According to r2SCAN meta-GGA, MgCu2SnTe4 in Amm2 has a ρ of 5.395 g/cm3, a mean nearest-neighbour distance of 2.623 Å, a cell length a of 4.423 Å, a length of lattice vector b of 8.767 Å, a lattice parameter c of 12.39 Å and a mean distance between the tin site and the 4 closest atoms of 2.861 Å. According to DFT (PBEsol), HfTi2VO8 in C222 has a cell volume per atom of 11.8 Å³ per atom. According to HSE06 hybrid DFT, Ba2HfTaO6 in P4/mmm has a density of states within about 0.2 eV of the Fermi energy of 0.195 states/eV per atom. At the r2SCAN meta-GGA level, CsBrF2 in R-3m shows an average electron effective mass of 1.27 m_0.